[r2SCAN with the RPA's correction] Fe3CoAl4 in I4/mmm, neutral Fe vacancy: RPA-corrected E_f(V_Fe) = 0.66 eV